Calculated properties

| crystal | case | method | remark | E_a from the adsorbed state [eV] | transition-state energy referenced to the reactants at infinite separation [eV] |
|---|---|---|---|---|---|
| bare ruthenium(101̄0) | reaction Hf(NMe2)4 → C8H23HfN4* + H* (by C-H scission; Hf(NMe2)4 = tetrakis(dimethylamido)hafnium), 0.92 nm² surface unit cell | rev-vdW-DF2//r2SCAN+rVV10 | r2SCAN+rVV10 missed its lab check on barriers; crowded by its periodic images; its electronic state is in doubt; r2SCAN+rVV10's magnetism here may be an artefact | 0.26 | -3.85 |
| (101) surface of α-cristobalite SiO₂ at a coverage of 4.9 NH₂ nm⁻² | reaction Mo(CO)6 → MoC6O6(NH2)* (in which the surface's Si-N bond parts, with what it took from the surface in brackets), 1.63 nm² surface unit cell | rev-vdW-DF2//r2SCAN+rVV10 | r2SCAN+rVV10 missed its lab check on barriers; the slab has a lower form; the surface is metastable, as it has a lower form | 1.39 | 1.01 |
| TiC (100), bare | reaction MoOCl4 → MoOCl3* + Cl*, 1.21 nm² surface unit cell | optB88-vdW//r2SCAN+rVV10 | r2SCAN+rVV10 missed its lab check on barriers | 0.61 | -3.06 |
| OH- and H-passivated Si(100)-(2×1) with one of each on every dimer and the OH groups lined up on a single side of the row | reaction Si-H* + RuCp2 → Si-Ru(C5H5)* + CpH (with further changes of bonds; RuCp2 = bis(cyclopentadienyl)ruthenium), 1.18 nm² surface unit cell | r2SCAN+rVV10 | this method missed its lab check on barriers | 2.43 | 1.55 |